When an Al monomer on Cu(111) is calculated with transition-state theory on RPBE with r2SCAN+rVV10's prefactor (remark: the same calculation in r2SCAN+rVV10 missed its lab check on barriers; only a scale, as the barrier is under 3 kT), the rate per path of hopping in the easiest direction (25 °C) is 4.7e+11 s⁻¹, the rate per path of hopping in the easiest direction (100 °C) is 6.6e+11 s⁻¹, the rate per path of hopping in the easiest direction (250 °C) is 9.7e+11 s⁻¹ and the rate per path of hopping in the easiest direction (400 °C) is 1.2e+12 s⁻¹.

We ran transition-state theory on rev-vdW-DF2 with r2SCAN+rVV10's prefactor on a single Ni atom adsorbed on the H-passivated Si(100)-2×1 surface with one H per dimer atom (remark: the same calculation in r2SCAN+rVV10 missed its lab check on barriers; the adatom is metastable, as it's lower once it enters or rearranges the surface; it lies within the top layers, so is no ordinary adatom) and found that its rate per path of hopping in the easiest direction (25 °C) is 1.5e-08 s⁻¹, its rate per path of hopping in the easiest direction (100 °C) is 0.00025 s⁻¹, its rate per path of hopping in the easiest direction (250 °C) is 16 s⁻¹ and its rate per path of hopping in the easiest direction (400 °C) is 7100 s⁻¹.

We ran transition-state theory on rev-vdW-DF2 with r2SCAN+rVV10's prefactor on an individual Ti adatom on the Ru(0001) slab with all fcc sites occupied by H atoms (remark: the same calculation in r2SCAN+rVV10 missed its lab check on barriers; it has partly or wholly broken a bond of the surface) and found that its rate per path of hopping in the easiest direction (25 °C) is 650 s⁻¹, its rate per path of hopping in the easiest direction (100 °C) is 61000 s⁻¹, its rate per path of hopping in the easiest direction (250 °C) is 1.1e+07 s⁻¹ and its rate per path of hopping in the easiest direction (400 °C) is 1.9e+08 s⁻¹.

When a single adatom of Ru on Ta(110) with one quarter of its top-layer sites taken by Mo is calculated with transition-state theory on PBEsol with r2SCAN+rVV10's prefactor (remark: not checked against measurements; the added element's arrangement is assumed), the rate per path of hopping in the easiest direction (25 °C) is 0.0064 s⁻¹, the rate per path of hopping in the easiest direction (100 °C) is 5.1 s⁻¹, the rate per path of hopping in the easiest direction (250 °C) is 10000 s⁻¹ and the rate per path of hopping in the easiest direction (400 °C) is 700000 s⁻¹.

When a single adatom of Ru on Mo(110) with one quarter of its top-layer sites taken by In is calculated with transition-state theory on PBEsol with r2SCAN+rVV10's prefactor (remark: not checked against measurements; the added element's arrangement is assumed), the rate per path of hopping in the easiest direction (25 °C) is 5.1e-15 s⁻¹, the rate per path of hopping in the easiest direction (100 °C) is 1.1e-09 s⁻¹, the rate per path of hopping in the easiest direction (250 °C) is 0.0013 s⁻¹ and the rate per path of hopping in the easiest direction (400 °C) is 3.0 s⁻¹.

When a single Rh adatom on Rh(111) with Cu in a quarter of its top layer is calculated with transition-state theory on r2SCAN+rVV10 with PBEsol's prefactor (remark: not checked against measurements; the slab's magnetism may be an artefact; the added element's arrangement is assumed), the rate per path of hopping in the easiest direction (25 °C) is 2e+09 s⁻¹, the rate per path of hopping in the easiest direction (100 °C) is 8e+09 s⁻¹, the rate per path of hopping in the easiest direction (250 °C) is 3.9e+10 s⁻¹ and the rate per path of hopping in the easiest direction (400 °C) is 9.5e+10 s⁻¹.

We ran transition-state theory on r2SCAN+rVV10 on a lone Cu atom adsorbed on Ir(111) with both in-plane lattice constants expanded by 3% (remark: not checked against measurements; the program warned about an electronic state; only a scale, as the barrier is under 3 kT) and found that its rate per path of hopping in the easiest direction (400 °C) is 1.4e+11 s⁻¹.

When a Hf monomer on Co(0001) is calculated with transition-state theory on RPBE (remark: the same calculation in r2SCAN+rVV10 missed its lab check on barriers), the rate per path of hopping in the easiest direction (25 °C) is 7.7e+08 s⁻¹, the rate per path of hopping in the easiest direction (100 °C) is 3.6e+09 s⁻¹, the rate per path of hopping in the easiest direction (250 °C) is 2e+10 s⁻¹ and the rate per path of hopping in the easiest direction (400 °C) is 5.3e+10 s⁻¹.